crystal	space group	case	method	calculated band gap [eV]
In3TeSeS	Cm	sheet, 1 layer	HSE06	2.29
MgZnPI	P3m1	-	r²SCAN	1.30